| Compound | System | Functional | Remark | Result |
|---|---|---|---|---|
| adsorbate-free Ru(0001) | C atom (in CH3; bonded to 3 H, and to 3 Ru of the surface) of the adsorbed product of the step InMe3 → InMe2* + Me*, surface coverage 0.99 nm⁻² | RPBE ΔSCF on r2SCAN+rVV10 geometries | its lab check passed, but had no case like this; the product may have lower forms | BE(C 1s) relative to the Fermi edge with single-line experimental calibration 284.19 eV |
| hydroxylated α-cristobalite SiO2(101) (single silanols, 4.9 OH/nm²) | C atom (in C12H15HfO; bonded to 3 C and Hf; one of 2 alike) of the adsorbed product of the step O-Hf(MeCp)2(OMe)* + H2O + H2O → O-Hf(MeCp)2(OH)* + MeOH + H2O (earlier: Hf(MeCp)2Me(OMe) binds at O-H and loses Me as CH4), surface coverage 0.61 nm⁻² | HSE06 ΔSCF on r2SCAN+rVV10 geometries | its lab check passed, but had no case like this; the product may have lower forms | C 1s binding energy (referenced to the vacuum level of the adsorbate-free surface, calibrated to one measured line) 290.61 eV |
| Si(100)-(2×1), with one OH and one H on each dimer, and every OH on the same side of the row | C atom (in C7H6O; bonded to 3 C) of reacted benzaldehyde (inserted into a surface Si-Si bond), coverage 0.85 per nm² | HSE06 ΔSCF on r2SCAN+rVV10 geometries | its lab check passed, but had no case like this; other products may be lower | C 1s binding energy (referenced to the vacuum level of the adsorbate-free surface, calibrated to one measured line) 289.16 eV |
| amorphous Al2O3 with 7.2 OH groups/nm² | C atom (in a molecule with no bond to the surface; bonded to 3 H and Si; C-Si 1.86 Å; one of 2 alike) of intact adsorbed SiMe3Cl, surface coverage 0.90 nm⁻² | PBEsol ΔSCF on r2SCAN+rVV10 geometries | its lab check passed, but had no case like this; one small patch, and a learned potential made the glass; the surface is metastable, as it has a lower form; at best metastable, as a reacted form is lower | C 1s binding energy (referenced to the vacuum level of the adsorbate-free surface, calibrated to one measured line) 289.23 eV |
| bare amorphous InGaZnO4 | C atom (in C2H5O; bonded to 2 H, O and C) of reacted Si(OEt)4 (split into C6H15O3Si (on O and Zn) and C2H5O (on Zn)), coverage 0.86 per nm² | PBEsol ΔSCF on r2SCAN+rVV10 geometries | its lab check passed, but had no case like this; one small patch, and a learned potential made the glass; other products may be lower | C 1s binding energy (referenced to the vacuum level of the adsorbate-free surface, calibrated to one measured line) 291.78 eV |
| bare (110) face of RuAl | C atom (in C4H11NSi; bonded to 2 H, N and C; one of 2 alike) of reacted SiH3(NEt2) (split into C4H11NSi (on Al and Ru) and 2 × H (on Ru)), surface coverage 1.00 nm⁻² | r2SCAN ΔSCF on r2SCAN+rVV10 geometries | its lab check passed, but had no case like this; other products may be lower | BE(C 1s) relative to the Fermi edge with single-line experimental calibration 285.40 eV |
| bare monoclinic HfO2(-111) | C atom (bonded to 2 H, C and S) of intact adsorbed EtSH, coverage 0.76 per nm² | r2SCAN ΔSCF on r2SCAN+rVV10 geometries | its lab check passed, but had no case like this; at best metastable, as a reacted form is lower | C 1s binding energy (referenced to the vacuum level of the adsorbate-free surface, calibrated to one measured line) 290.94 eV |
| adsorbate-free Mo(110) | C atom (bonded to H and 2 C, and to Mo of the surface; C-C 1.43 to 1.46 Å, C-surface Mo 2.21 Å; one of 3 alike) of intact adsorbed benzene, surface coverage 0.89 nm⁻² | PBEsol ΔSCF on r2SCAN+rVV10 geometries | its lab check passed, but had no case like this | BE(C 1s) relative to the Fermi edge with single-line experimental calibration 284.06 eV |
| uncovered (111) face of CoSi2 with a terminal silicon–cobalt–silicon trilayer | C atom (bonded to H, 2 C and Co; one of 5 alike) of intact adsorbed CoCp(CO)2, surface coverage 0.91 nm⁻² | r2SCAN ΔSCF on r2SCAN+rVV10 geometries | its lab check passed, but had no case like this; partly dissociated, with a bond stretched by over 18% | BE(C 1s) relative to the Fermi edge with single-line experimental calibration 284.64 eV |
| gaseous triethoxyarsine (As(OEt)3) | C atom (bonded to 3 H and C; one of 3 alike), molecule in vacuo | HSE06 ΔSCF on r2SCAN+rVV10 geometries | its lab check passed, but lacked some of these elements | C 1s binding energy (referenced to the vacuum level, calibrated to one measured line) 290.57 eV; C 1s BE shift from C with 4 bonded H neighbors in CH4 vapor -0.27 eV |
| bare (10-10) face of AlN | C atom (bonded to 2 H, O and C) of intact adsorbed EtOH, surface coverage 1.08 nm⁻² | PBEsol ΔSCF on r2SCAN+rVV10 geometries | its lab check passed, but had no case like this; at best metastable, as a reacted form is lower | C 1s binding energy (referenced to the vacuum level of the adsorbate-free surface, calibrated to one measured line) 292.23 eV |
| clean NiSi(010) slab (Miller indices referred to the Pnma cell with b shortest) | C atom (bonded to O and Co, and to Ni of the surface) of intact adsorbed Co(CO)3(NO), surface coverage 0.89 nm⁻² | PBEsol ΔSCF on r2SCAN+rVV10 geometries | its lab check passed, but had no case like this; the thin slab distorts; the surface is metastable, as it has a lower form; partly dissociated, with a bond stretched by over 18%; a bond of the surface opens | BE(C 1s) relative to the Fermi edge with single-line experimental calibration 286.03 eV |
| gaseous tris(acetylacetonato)rhodium (Rh(acac)3) | C atom (bonded to O and 2 C; one of 6 alike), molecule in vacuo | PBEsol ΔSCF on r2SCAN+rVV10 geometries | its lab check passed, but lacked some of these elements | C 1s binding energy (referenced to the vacuum level, calibrated to one measured line) 291.62 eV; C 1s BE shift from C with 4 bonded H neighbors in CH4 vapor 0.78 eV |